Formula	Case	Theory	Remark	log10 of the reactive sticking coefficient at 300 °C, neglecting site blocking by the layer
the reaction Ir(CH2CHCH2)3* → Ir(CH2CHCH2)2(CH2CHCH)* + H* on Ir(211) precovered with 7.7 CO per nm²	1.82 nm² cell	harmonic transition-state theory on RPBE//rev-vdW-DF2	any barrier to entering the layer is left out; may be too fast, as any rise to the separated fragments isn't counted	-27.6
loss of one H atom from adsorbed HCOOH to the Ru(0001) surface, leaving COOH* and H*, at an oxygen precoverage of 5.9 atoms per nm²	lateral cell area: 1.02 nm²	harmonic transition-state theory on optB88-vdW//rev-vdW-DF2	the same calculation in rev-vdW-DF2 missed its lab check on clean surfaces' barriers; the barrier may be too high, as the path starts above the reactants' lowest state; any barrier to entering the layer is left out	-3.2
the reaction chd* → cyclo[CH2CHCHCHCHCH]* + H* on Mo(110) precovered with 2.3 (Cp) per nm²	1.75 nm² cell, chd: 1,3-cyclohexadiene	harmonic transition-state theory on RPBE//rev-vdW-DF2	any barrier to entering the layer is left out; may be too fast, as any rise to the separated fragments isn't counted	-6.9